Calculations on ordered Zn$_{1.5}$Cd$_{0.5}$AlPN$_{4}$ (space group #1) with vdW-DF-cx yield a m$_{e}$* of 0.33 m_e.